Calculated properties

compound & space group & functional & result \\
\hline
intermetallic CaFe$_2$In$_3$ & Cmcm & DFT (r2SCAN) & states at the Fermi level per eV per atom of its element (Ca 3d) 0.21; states at the Fermi level per eV per atom of its element (Fe 3d) 0.67; states at the Fermi level per eV per atom of its element (In 5s) 0.027; states at the Fermi level per eV per atom of its element (In 5p) 0.22 \\
Y2WMnSi2C & Cm & DFT (r2SCAN) & states at the Fermi level per eV per atom of its element (Y 4d) 0.55; states at the Fermi level per eV per atom of its element (W 5d) 0.62; states at the Fermi level per eV per atom of its element (Mn 3d) 0.66; states at the Fermi level per eV per atom of its element (Si 3p) 0.15; states at the Fermi level per eV per atom of its element (C 2p) 0.091 \\
intermetallic Mg$_2$Pd$_5$Al & Pbam & DFT (r2SCAN) & states at the Fermi level per eV per atom of its element (Pd 4d) 0.12; states at the Fermi level per eV per atom of its element (Al 3p) 0.38 \\
iridium gallium boride (Ir$_4$Ga$_8$B) & I4$_1$/acd & DFT (r2SCAN) & states at the Fermi level per eV per atom of its element (Ir 5d) 0.32; states at the Fermi level per eV per atom of its element (Ga 4s) 0.027; states at the Fermi level per eV per atom of its element (Ga 4p) 0.23; states at the Fermi level per eV per atom of its element (B 2p) 0.15 \\
PtSbSe & P3m1 & DFT (r2SCAN) & states at the Fermi level per eV per atom of its element (Pt 5d) 0.21; states at the Fermi level per eV per atom of its element (Sb 5s) 0.064; states at the Fermi level per eV per atom of its element (Sb 5p) 0.40; states at the Fermi level per eV per atom of its element (Se 4p) 0.46 \\
scandium palladium silicide (Sc$_6$PdSi$_2$) & P-62m & DFT (r2SCAN) & states at the Fermi level per eV per atom of its element (Sc 3d) 0.66; states at the Fermi level per eV per atom of its element (Pd 4d) 0.16; states at the Fermi level per eV per atom of its element (Si 3p) 0.20 \\
intermetallic MgZrPt$_4$Zn$_2$ & P4/mmm & DFT (r2SCAN) & states at the Fermi level per eV per atom of its element (Zr 4d) 0.59; states at the Fermi level per eV per atom of its element (Pt 5d) 0.16; states at the Fermi level per eV per atom of its element (Zn 3d) 0.005 \\
intermetallic Hf$_4$Ru$_5$Sn & P4/mmm & DFT (r2SCAN) & states at the Fermi level per eV per atom of its element (Hf 5d) 0.13; states at the Fermi level per eV per atom of its element (Ru 4d) 0.12; states at the Fermi level per eV per atom of its element (Sn 5s) 0.002; states at the Fermi level per eV per atom of its element (Sn 5p) 0.030 \\
intermetallic Y$_2$Au$_3$Al$_4$Sn & P-4m2 & DFT (r2SCAN) & states at the Fermi level per eV per atom of its element (Y 4d) 0.59; states at the Fermi level per eV per atom of its element (Au 5d) 0.065; states at the Fermi level per eV per atom of its element (Al 3p) 0.22; states at the Fermi level per eV per atom of its element (Sn 5s) 0.037; states at the Fermi level per eV per atom of its element (Sn 5p) 0.17 \\
Mg2Pd3Pt & Cmmm & DFT (r2SCAN) & states at the Fermi level per eV per atom of its element (Pd 4d) 0.31; states at the Fermi level per eV per atom of its element (Pt 5d) 0.56 \\
Pd4Sb & P-1 & DFT (r2SCAN) & states at the Fermi level per eV per atom of its element (Pd 4d) 0.36; states at the Fermi level per eV per atom of its element (Sb 5s) 0.095; states at the Fermi level per eV per atom of its element (Sb 5p) 0.44 \\
intermetallic Nb$_{14}$VPt & P4/mmm & DFT (r2SCAN) & states at the Fermi level per eV per atom of its element (Nb 4d) 0.76; states at the Fermi level per eV per atom of its element (V 3d) 1.16; states at the Fermi level per eV per atom of its element (Pt 5d) 0.15 \\
Ni2TbSi2 & I4/mmm, #139 & DFT (r2SCAN) & states at the Fermi level per eV per atom of its element (Tb 5d) 0.66; states at the Fermi level per eV per atom of its element (Ni 3d) 0.73; states at the Fermi level per eV per atom of its element (Si 3p) 0.32 \\
manganese niobium telluride (MnNbTe$_5$) & P2$_1$/m & r²SCAN+rVV10 & states at the Fermi level per eV per atom of its element (Mn 3d) 0.21; states at the Fermi level per eV per atom of its element (Nb 4d) 0.58; states at the Fermi level per eV per atom of its element (Te 5s) 0.010; states at the Fermi level per eV per atom of its element (Te 5p) 0.25 \\
intermetallic Y$_3$Ni$_2$ & Cmmm & DFT (r2SCAN) & states at the Fermi level per eV per atom of its element (Y 4d) 0.89; states at the Fermi level per eV per atom of its element (Ni 3d) 0.28 \\
intermetallic MgRhPt$_3$ & Cmcm & DFT (r2SCAN) & states at the Fermi level per eV per atom of its element (Rh 4d) 1.26; states at the Fermi level per eV per atom of its element (Pt 5d) 0.66 \\
PdAgSb6 & C2/m & r²SCAN+rVV10 & states at the Fermi level per eV per atom of its element (Pd 4d) 0.33; states at the Fermi level per eV per atom of its element (Ag 4d) 0.16; states at the Fermi level per eV per atom of its element (Sb 5s) 0.066; states at the Fermi level per eV per atom of its element (Sb 5p) 0.41 \\
Ni$_4$(PO$_4$)$_3$ & I-42d & r²SCAN+U & states at the Fermi level per eV per atom of its element (Ni 3d) 0.44; states at the Fermi level per eV per atom of its element (P 3p) 0.011; states at the Fermi level per eV per atom of its element (O 2p) 0.41 \\
intermetallic Ti$_2$Ni$_2$In & P4$_2$/mnm & DFT (r2SCAN) & states at the Fermi level per eV per atom of its element (Ti 3d) 0.87; states at the Fermi level per eV per atom of its element (Ni 3d) 0.33; states at the Fermi level per eV per atom of its element (In 5s) 0.020; states at the Fermi level per eV per atom of its element (In 5p) 0.30 \\
La2RhAgZn & P21/m & DFT (r2SCAN) & states at the Fermi level per eV per atom of its element (La 5d) 0.84; states at the Fermi level per eV per atom of its element (La 4f) 0.083; states at the Fermi level per eV per atom of its element (Rh 4d) 0.20; states at the Fermi level per eV per atom of its element (Ag 4d) 0.035; states at the Fermi level per eV per atom of its element (Zn 3d) 0.006 \\
Ni4Rh3Cu & I4/mmm & DFT (r2SCAN) & states at the Fermi level per eV per atom of its element (Ni 3d) 0.80; states at the Fermi level per eV per atom of its element (Rh 4d) 0.78; states at the Fermi level per eV per atom of its element (Cu 3d) 0.21 \\
intermetallic Sr$_2$PdAuIn$_4$ & Amm2 & DFT (r2SCAN) & states at the Fermi level per eV per atom of its element (Sr 4d) 0.33; states at the Fermi level per eV per atom of its element (Pd 4d) 0.13; states at the Fermi level per eV per atom of its element (Au 5d) 0.062; states at the Fermi level per eV per atom of its element (In 5s) 0.070; states at the Fermi level per eV per atom of its element (In 5p) 0.40 \\
scandium selenide (Sc$_3$Se$_4$) & R-3m & r²SCAN+rVV10 & states at the Fermi level per eV per atom of its element (Sc 3d) 0.57; states at the Fermi level per eV per atom of its element (Se 4p) 0.061 \\
Y2NiRh3Ga4 & P-4m2 & DFT (r2SCAN) & states at the Fermi level per eV per atom of its element (Y 4d) 0.58; states at the Fermi level per eV per atom of its element (Ni 3d) 0.29; states at the Fermi level per eV per atom of its element (Rh 4d) 0.41; states at the Fermi level per eV per atom of its element (Ga 4s) 0.048; states at the Fermi level per eV per atom of its element (Ga 4p) 0.36 \\